DFT results

SrBaPbF6 [P3m1] by GGA-PBEsol → G_VRH 26.75 GPa, E_VRH 71.08 GPa, maximum phonon frequency at Γ (simulation cell) 322.7 cm⁻¹, SrBa2F6–SrPb2F6 mixing energy (P-3m1 endmembers as reference) 2.124 meV/atom, polycrystalline Poisson's ratio ν (Hill average) 0.328, longitudinal wave speed c_L in a polycrystal 4.255 km s⁻¹
orthorhombic Mg6SiSnGe [Imm2, no. 44] by GGA-PBEsol → G_VRH 39.03 GPa, E_VRH 93.21 GPa, maximum phonon frequency at Γ (simulation cell) 298.0 cm⁻¹, Mg6SiGe2–Mg6SiSn2 mixing energy (Immm endmembers as reference) 6.252 meV/atom, polycrystalline Poisson's ratio ν (Hill average) 0.194, longitudinal wave speed c_L in a polycrystal 5.878 km s⁻¹
rhombohedral In2PSb [R3m, no. 160] by PET-OMat-S (machine-learned potential) → G_VRH 20.62 GPa, E_VRH 53.42 GPa, single-crystal elastic constant C11 75.40 GPa, single-crystal elastic constant C12 27.65 GPa, single-crystal elastic constant C13 24.90 GPa, single-crystal elastic constant C33 86.52 GPa
monoclinic Pt2PdCs2S4 [C2/m, no. 12] by PET-MAD-S 1.6 (machine-learned potential) → G_VRH 10.87 GPa, E_VRH 28.71 GPa, maximum phonon frequency at Γ (simulation cell) 381.4 cm⁻¹, Cs2Pt3S4–Cs2Pd3S4 mixing energy (Fmmm endmembers as reference) -3.677 meV/atom, polycrystalline Poisson's ratio ν (Hill average) 0.320, longitudinal wave speed c_L in a polycrystal 2.618 km s⁻¹
orthorhombic Ni4Fe [Immm, no. 71] by MEAM (force field) → G_VRH 84.11 GPa, E_VRH 218.5 GPa
B2 CoAl [Pm-3m] by EAM (force field) → G_VRH 30.33 GPa, E_VRH 84.50 GPa, single-crystal elastic constant C11 140.6 GPa, single-crystal elastic constant C12 126.8 GPa, single-crystal elastic constant C44 71.42 GPa [experimental value: Young's modulus = 300 GPa (B2, 250 K)]
rhombohedral InAl3AsSb3 [R3m, no. 160] by PET-OMat-S (machine-learned potential) → G_VRH 26.80 GPa, E_VRH 68.00 GPa, maximum phonon frequency at Γ (simulation cell) 319.0 cm⁻¹, In4AsSb3–Al4AsSb3 mixing energy (P-43m endmembers as reference) 9.883 meV/atom, polycrystalline Poisson's ratio ν (Hill average) 0.269, hardness (Vickers, empirical estimate) 4.047 GPa
Na4SiGeSO5 [Cm] by SevenNet-l3i5 (machine-learned potential) → G_VRH 21.50 GPa, E_VRH 55.88 GPa, maximum phonon frequency at Γ (simulation cell) 1015 cm⁻¹, Na4SiGeO6–Na4SiGeS6 mixing energy (Cm endmembers as reference) 71.56 meV/atom, polycrystalline Poisson's ratio ν (Hill average) 0.299, longitudinal wave speed c_L in a polycrystal 5.297 km s⁻¹